{"compound": "non-crystalline In–Ga–Zn oxide with [In]:[Ga]:[Zn] = 3:1:1", "system": "O atom (bonded to 3 In at 2.05 to 2.11 Å), non-defective cell, melt-quench realization 7", "method": "LAK on r2SCAN geometries", "remark": "such values missed their lab check; a learned potential made the glass", "C_Q(¹⁷O) [MHz]": 5.38}
{"compound": "gallium on the silicon site near the interface of Si3N4 on polar-face Al0.25Ga0.75N", "system": "1.7 Å into a-Si3N4 from interface 1, where Si3N4 meets the metal-polar (0001) face of Al0.25Ga0.75N, site with 4 bonds to N", "method": "r²SCAN", "remark": "one site in one model; one charge is only metastable; the glass itself may hold the carrier; the same calculation in HSE06 missed its lab check", "(0/-1) charge transition level above the VBM of Al0.25Ga0.75N [eV]": 0.48}
{"compound": "organosilicate glass (SiCOH) with one methyl group to three Si (modelled as Si30C10O55H30)", "system": "reaction Si-O + H2S → Si-SH + H-O of one molecule with one Si-O bond, at one 1.62 Å bond picked as typical, with the attacked Si bonded to 4 O, and the leaving O to 2 Si at an angle of 137° to the bond", "method": "rev-vdW-DF2 on r2SCAN+rVV10 geometries", "remark": "the same calculation in r2SCAN+rVV10 missed its lab check on reaction energies; the glass is a bond-switching model; the attacked bond doesn't fully break", "ΔE_rxn (vs. free molecule + empty glass, negative = favourable) [eV]": 1.53}
{"compound": "ordered Hf0.5Zr0.5O2", "space_group": "Pc", "system": "lanthanum replacing hafnium (La_{Hf}), spin magnetic moments of 3 and 2 μB in charge states +2 and +1, respectively", "method": "HSE", "remark": "the same atoms are lower as another defect; the spin is unsure; such energies were too low in their lab check", "vertical emission energy for radiative capture of an electron by the defect in charge state +2 [eV]": 3.95}
{"compound": "SiHCl3 on fluorinated anatase TiO2(101) (5.2 terminal and 5.2 bridging F per nm²)", "system": "molecular adsorbate, areal density 0.86 nm⁻²", "method": "ωB97M-V//r2SCAN+rVV10", "remark": "not checked against measurements", "energy of adsorption, negative when adsorption is favorable [eV]": -0.36}
{"compound": "H-capped Ge(111) surface, one H per top-layer Ge atom", "system": "reaction Ge-H* + AlMe3 → Ge-AlMe2* + CH4 (ligand exchange on a hydrogen-ended surface), 1.25 nm² surface cell", "method": "RPBE//r2SCAN+rVV10", "remark": "not checked against measurements", "E_ads before reaction (negative = bound) [eV]": 0.12, "reaction energy from separated reactants to separated products [eV]": -0.62, "energy change from separated reactants to products still adsorbed on the surface [eV]": -0.45, "E_des (product) [eV]": -0.17}
{"compound": "bare AlN(10-10)", "system": "reaction Ti(NMe2)4 → Ti(NMe2)3* + NMe2* (dissociative adsorption), 0.93 nm² cell", "method": "transition-state theory on rev-vdW-DF2//r2SCAN+rVV10", "remark": "r2SCAN+rVV10 missed its lab check on barriers; a lower path may exist; crowded by its periodic images", "log10 k_ads→TS (k in s⁻¹) at 100 °C": -1.1, "log10 k_ads→TS (k in s⁻¹) at 200 °C": 1.8, "log10 k_ads→TS (k in s⁻¹) at 300 °C": 3.7, "log10 k_ads→TS (k in s⁻¹) at 400 °C": 5.0}
{"compound": "monoclinic HfO2", "space_group": "P2_1/c", "system": "pair made of nitrogen replacing oxygen and yttrium replacing hafnium (N_{O}–Y_{Hf}), lowest-energy configuration for each charge state", "method": "r²SCAN", "remark": "not checked against measurements", "relaxation volume (charge state +4, electron reservoir at the VBM) [Å^3]": 17.1, "relaxation volume in charge state +4 with the Fermi level at the conduction band minimum [Å^3]": 20.6, "gradient of formation energy against tensile biaxial strain, (001) plane, charge +4, p-type limit (E_F at VBM) [meV/%]": -203, "strain sensitivity of the charged-state formation energy at the VBM, q = +4, uniaxial tensile stress along [100], signed per unit tensile strain [meV/%]": -43}
{"compound": "gaseous SiH2(iPr)", "system": "name: dihydrido(isopropyl)silicon", "method": "binary-encounter-Bethe (BEB) theory on Hartree-Fock orbitals with an ωB97M-V threshold", "remark": "this method missed its lab check", "maximum total electron ionization cross section σ_max [Å²]": 12.3}
{"compound": "non-crystalline In–Ga–Zn oxide with [In]:[Ga]:[Zn] = 5:1:3", "system": "O atom (bonded to 4 In; to 3 In and 1 Zn without the defect; 4.00 Å from the defect) at an O vacancy (charge +2; the missing O was bonded to 2 In and 2 Zn; nearest metals In at 2.1 Å, Zn at 2.4 Å, In at 2.6 Å, Zn at 2.8 Å and Zn at 2.8 Å)", "method": "r²SCAN", "remark": "such values missed their lab check; a learned potential made the glass; includes a lasting rearrangement of the glass; the sign means little, as η is near 1", "C_Q(¹⁷O) [MHz]": 2.52, "η (EFG)": 0.98}
{"compound": "interstitial C near the interface of SiO2 on 4H-SiC(11-20)", "system": "2.5 Å into the amorphous SiO2 from interface 2, bonded to 2 O + 1 Si at charge +2, bonded to 2 O + 1 Si at charge -2", "method": "HSE", "remark": "one site in one model; includes a wider rearrangement of the stack; its rebonding leaves an atom further out short of a bond; the defect moves or rebonds away from this site; this method missed its lab check", "effective Hubbard correlation energy U of the defect at charge 0 [eV]": 1.92}
{"compound": "bare NiAl(110)", "system": "ordered monolayer of the thiol C11H24S (R-SH → RS* + ½ H2, R = undecyl), 3.46 molecules per nm², 2 per cell", "method": "r2SCAN+rVV10 on rev-vdW-DF2 geometries", "remark": "this kind of calculation missed its lab check; such changes were mostly too negative", "work-function modification Δϕ due to the coating [eV]": -1.16}
{"compound": "interstitial Ag in amorphous SiOCN containing 11% H", "system": "charge state 0, averaged over the lowest-energy site in each cell", "method": "PBEsol on r2SCAN geometries", "remark": "not checked against measurements; the glass is a bond-switching model", "solution energy with respect to elemental bulk Ag [eV]": 2.44, "dissolution energy with respect to a free Ag atom [eV]": -0.65}
{"compound": "SnS-type monolayer of SnGeSe2 (Ge and Se above, Sn and Se below)", "system": "diagonal polar distortion, relaxed lattice parameters", "method": "GGA-PBEsol", "remark": "not checked against measurements", "E − E_polar [meV per 4-atom cell]": 8.81}
{"compound": "the reaction HN(CH3)2* → N(CH3)2* + H* on Al-terminated γ-TiAl(110) precovered with 8.8 C per nm²", "system": "1.37 nm² cell", "method": "harmonic transition-state theory on optB88-vdW//rev-vdW-DF2", "remark": "the same calculation in rev-vdW-DF2 missed its lab check on clean surfaces' barriers; the surface itself rearranges; the layer rearranges into a lower form than its reference; an adsorbed state may be short-lived; the layer has a lower arrangement that the search missed; counts from the reactant's rearranged layer; may include a further rebuilding of the surface; the layer is metastable", "log10 of the reverse rate coefficient in s⁻¹ per surface site at 300 °C, for unit coverages of the reacting species": 1.2}
{"compound": "adsorbate-free Cu(111)", "system": "intact adsorbed CCl4, areal coverage of 1.14 per square nanometer", "method": "r2SCAN on r2SCAN+rVV10 geometries", "remark": "at best metastable, as a reacted form is lower", "work function (WF) of the surface with the adsorbed species [eV]": 4.12}